{"formula": "a-HfO2 terminated by OH at an areal density of 6.7 nm⁻²", "case": "band of the bend of OH bonded to two Hf (the 2nd highest in wavenumber of 6 such; one mode per cell) at the reacting site before the step O-H* + O-HfCl3* → (O)2HfCl2* + HCl (earlier: HfCl4 binds at O-H and loses Cl as HCl), in-plane cell area of 1.2 nm²", "xc": "rev-vdW-DF2", "remark": "not checked against measurements; one small patch, and a learned potential made the glass", "absolute IR intensity A per cell (E-field perpendicular to the surface) [km/mol]": 0.2}
{"formula": "Ni3Al", "sg": "Pm-3m", "case": "interstitial S, most stable site, S next to 6 Ni, S taken from H2S with release of H2", "xc": "r²SCAN+rVV10 on rescaled r²SCAN geometries", "remark": "not checked against measurements; run without spin, though r2SCAN would give the crystal moments", "dissolution energy neglecting zero-point vibrations [eV]": 1.35, "zero-point-corrected dissolution energy (zero-point term from r²SCAN) [eV]": 1.30}
{"formula": "N diffusion within the Σ5 symmetric tilt grain boundary with (210) boundary plane and [001] tilt axis in fcc Au", "xc": "GGA-PBEsol", "remark": "the same calculation in r2SCAN missed its lab check", "Q = E_f + E_m along [001] (E_f = 0 if no defect must form) [eV]": 0.45}
{"formula": "Si", "sg": "Fd-3m, no. 227", "case": "Si-site V at a full 60° dislocation, Burgers vector 1/2⟨110⟩, line along ⟨110⟩, glide plane (111), core structure: glide set, with a 5/7 ring and its core atoms paired along the line, one defect per 15.4 Å of line", "xc": "HSE06 on r²SCAN geometries", "remark": "the same calculation in r2SCAN missed its lab check", "defect–dislocation interaction energy at E_F = E_g/2 above the VBM, attraction counted as positive, charge 0 at the core and -1 in bulk [eV]": 1.14, "E_b to the dislocation (q = 0, E_b > 0 attractive) [eV]": 1.49}
{"formula": "RhH(CO)4* → RhH(CO)3* + CO* on Rh(111) with 7.9 CO/nm² preadsorbed", "case": "in-plane cell area 1.01 nm²", "xc": "harmonic transition-state theory on r²SCAN+rVV10//rev-vdW-DF2", "remark": "the same calculation in rev-vdW-DF2 missed its lab check on clean surfaces' barriers; the saddle has no imaginary mode on a rigid slab; the slab's lower magnetic state isn't used; may be too fast, as any rise to the separated fragments isn't counted", "common logarithm of the reaction probability per surface collision from the gas phase at 300 °C, layer blocking not included": 0.0}
{"formula": "gaseous MgCp(iPr)⁺", "case": "doublet, cation of: (cyclopentadienyl)(isopropyl)magnesium", "xc": "ωB97X-D3(BJ)", "vibrational zero-point energy [eV]": 4.769}
{"formula": "Be-substituted AlSb (F-43m, Al-site dopant fraction 6.25%, dopant concentration 1.1×10²¹ cm⁻³)", "case": "ordered neutral dopants, r2SCAN+rVV10 lattice parameters of the pristine host, spin-orbit coupling neglected", "xc": "r²SCAN", "remark": "not checked against measurements", "carrier group velocity at the Fermi surface divided by that of the pristine host band, corrected for the array's zone folding": 1.01, "retained spectral weight (unfolded band, Fermi surface) [%]": 96, "contribution of beryllium orbitals to the band on the Fermi surface (FS) [%]": 1.6, "site-projected band weight at the Fermi surface (replaced atom, before doping) [%]": 0.9}
{"formula": "initially bare diamond(100), with symmetric dimers (2×1), after adsorbing 15.8 HF per nm²", "case": "surface area of 1.01 nm² per cell", "xc": "rev-vdW-DF2//r²SCAN+rVV10", "remark": "r2SCAN+rVV10 missed its lab check on level shifts; r2SCAN+rVV10's magnetism here may be an artefact", "modification-induced vacuum level shift, measured against the potential deep inside the slab [eV]": 0.03}
{"formula": "AlN (0001) slab carrying 0.75 F per top Al", "case": "reaction Al(OCH3)2* + F* + Si(CH3)3(OCH3)(g) → Al(OCH3)3* + SiF(CH3)3(g) at a top Al atom (originally bonded to 3 N and 3 F), surface area of 1.33 nm² per cell", "xc": "HSE06-D3(BJ)//r²SCAN+rVV10", "remark": "not checked against measurements; a state may be metastable; the polar slab has an unscreened field", "reaction energy of the ligand's uptake [eV]": -0.49}
{"formula": "monoclinic ZrO2", "sg": "P21/c", "case": "C on O's site next to Si on Zr's site, charge +1, spin 1/2, on the O site with 4 Zr at a mean 2.21 Å, about C1 symmetry, nucleus: O with 3 Zr at 2.07 to 2.14 Å, 2.74 Å from the atom with the most spin", "xc": "r²SCAN on HSE06 geometries", "remark": "this charge is never the stable one", "¹⁷O quadrupolar coupling constant C_Q [MHz]": -1.14, "atomic spin population (Voronoi partitioning) [electrons]": 0.024}
{"formula": "In on Si's site near the interface of amorphous SiO2 on amorphous InGaZnO4", "case": "2.1 Å into the amorphous SiO2 from interface 1, at a site bonded to 4 O", "xc": "HSE", "remark": "one site in one model", "total spin magnetization in charge state 0 [μ_B]": 1, "In–O bond length, the shortest bond of the In atom, in charge state 0 [angstrom]": 1.943, "IAO partial charge on In (charge state 0) [e]": 1.32, "maximum on-site spin moment from Hirshfeld partitioning, on O, charge state 0 [μ_B]": 0.89}
{"formula": "zinc-blende SiGe", "sg": "F-43m, no. 216", "case": "Tc dopant on a Si site, an ordered alloy, charge 0, spin 1/2, about D2d symmetry, nucleus: Si with 4 Ge at 2.40 Å, 7.85 Å from the atom with the most spin, mean of 8 alike", "xc": "DD-PBE0 on HSE06 geometries", "remark": "the isotropic part lacks core polarization", "isotropic hyperfine interaction with the ²⁹Si nucleus [MHz]": 0.60, "²⁹Si anisotropic hyperfine parameter b (with A∥ = a + 2b) [MHz]": 0.07}
{"formula": "CuCl* on Al-terminated θ-CuAl2(001) precovered by C2H5* at 6.2 nm⁻²", "case": "in-plane cell area 1.46 nm²", "xc": "r²SCAN+rVV10//rev-vdW-DF2", "remark": "the same calculation in rev-vdW-DF2 missed its lab check on clean surfaces; the surface itself rearranges; the layer has a lower arrangement that the search missed", "ΔE_ads (negative for stable adsorption) [eV]": -3.01}
{"formula": "oxidation of the Si–Si bond in the silicon cluster model SiH2(SiH3)-SiH3 by HO2⁻ in aqueous solution", "case": "stepwise oxidation mechanism, 2 additional explicit waters, etchant concentration 1 mol/L", "xc": "ωB97M-V/SMD//B3LYP-D4", "remark": "this method missed its lab check; the vibrations don't confirm a saddle", "relative electronic energy of TS1 (Si–O bond forming, separated reactants = 0) [kJ mol⁻¹]": -24.9}
{"formula": "gaseous CoCp(CO)(NCMe)", "case": "name: (acetonitrile)(carbonyl)(cyclopentadienyl)cobalt", "xc": "ωB97M-V//ωB97X-D3(BJ)", "remark": "a ground state's spin is unsure", "GS spin multiplicity": 1}
{"formula": "a single Ir adatom at a B step (with a triangular microfacet) of Hf(0001)", "xc": "r²SCAN+rVV10", "remark": "the adatom is metastable, as it's lower once it enters or rearranges the surface; the slab's magnetism may be an artefact", "energy change on moving from the terrace to the foot of the step [eV]": -0.828}
{"formula": "Mo3Al", "sg": "Pm-3n, no. 223", "case": "Cd dopant on an Al site", "xc": "optB86b-vdW on r²SCAN geometries", "remark": "not checked against measurements", "dissolution energy of Cd with elemental bulk Cd and Al as reference states [eV]": 2.21}
{"formula": "Sc substituted for a single top-layer atom at the (0001) face of ferromagnetic Co", "xc": "rev-vdW-DF2", "remark": "this method missed its lab check on pure metals", "incorporation energy of Sc in place of Co with respect to crystalline Sc and ferromagnetic crystalline Co [eV]": -1.23, "segregation energy E_seg with respect to the same type of site at a depth of 4.0 Å (negative if this site is favoured) [eV]": -1.33}
{"formula": "single Zn adatom on uncoated RuAl(110)", "xc": "rev-vdW-DF2", "remark": "the same calculation in r2SCAN+rVV10 missed its lab check on barriers", "adatom migration barrier for hopping in the most favourable direction [eV]": 0.298, "hopping diffusion barrier along the second easiest direction [eV]": 0.602}
{"formula": "thermal ALD MoSi2 from MoO2Br2 + SiH4 + H2 (in that order) on Mo/Si-terminated tetragonal MoSi2(110)", "case": "doses: 10 Pa for 2 s then 100 Pa for 10 s then 100 Pa for 10 s, with 5 s purges", "xc": "a mean-field microkinetic model on rev-vdW-DF2 (worse than guessing on published processes)", "remark": "this model missed its lab check; some by-products' volatility is assumed; by-products leave only because the model's crowding weakens their binding; self-limited growth, with solid SiO2 favoured", "net Mo deposition per ALD cycle at 300 °C [atoms/nm²]": 0.58, "net Si deposition per ALD cycle at 300 °C [atoms/nm²]": 1.2}
{"formula": "bare θ-TaN(0001), ending in Ta", "case": "surface Ta atom (bonded to 3 N, and to Cl of the adsorbate; level with the adsorbate-free surface's top heavy atom; one of 6 alike) beside reacted MoCl5 (split into Cl2Mo (on Ta) and 3 × Cl (on Ta)), areal coverage of 1.12 per square nanometer", "xc": "r²SCAN+rVV10", "remark": "the surface is metastable, as it has a lower form; other products may be lower", "minimum Ta–N bond length [angstrom]": 2.21, "Ta-N bond length (max) [angstrom]": 2.24, "Ta–Cl(ads) bond length [angstrom]": 2.46}
{"formula": "wurtzite GaN", "sg": "P63mc, no. 186", "case": "defect pair of a Ca dopant on a Ga site and a Zn dopant on a Ga site, charge -1, spin 1/2, about Cs symmetry, nucleus: N with 4 Ga at 1.93 to 1.96 Å, 2.9 Å from the atom with the most spin, mean of 2 alike", "xc": "HSE", "isotropic part of the nitrogen-14 hyperfine tensor [MHz]": 3.61, "nitrogen-14 anisotropic hyperfine parameter (A∥ − a)/2 [MHz]": 2.40, "¹⁴N nuclear quadrupole coupling constant [MHz]": 0.22, "asymmetry parameter η": 0.30, "atomic spin population (Voronoi partitioning) [electrons]": 0.041, "integrated s spin density inside the atomic PAW sphere [electrons]": 0.002}
{"formula": "beta-Si3N4", "sg": "P63/m, no. 176", "case": "defect pair of a Mg dopant on a Si site and a Ti dopant on a Si site, ground-state structure at each charge state q", "xc": "HSE", "remark": "the supercell may bias an open shell's anisotropy; not checked against measurements", "ε(-1/-2) − E_VBM at ΔV/V = -1.5% (hydrostatic) [eV]": 1.329, "ε(-1/-2) − E_VBM at ΔV/V = +1.5% (hydrostatic) [eV]": 1.320, "defect level E(-1/-2) − E_v, (001) biaxial strain of -2% [eV]": 1.247, "defect level E(-1/-2) − E_v, (001) biaxial strain of +2% [eV]": 1.425, "ε(-1/-2) − E_VBM for the lowest-energy orientation under [100] uniaxial stress at -1% strain [eV]": 1.302, "ε(-1/-2) − E_VBM for the lowest-energy orientation under [100] uniaxial stress at +1% strain [eV]": 1.339}
{"formula": "clean β-Ga2O3(010) surface", "case": "surface Ga atom (bonded to 3 O, and to N of the adsorbate; level with the adsorbate-free surface's top heavy atom) beside intact adsorbed SiMe3(NMe2), areal coverage of 0.73 per square nanometer", "xc": "r²SCAN on r²SCAN+rVV10 geometries", "remark": "the surface is metastable, as it has a lower form", "Bader atomic charge q(Ga) in the electronic ground state [e]": 1.83, "Bader charge of Ga with the core hole (hole charge included) [e]": 2.19}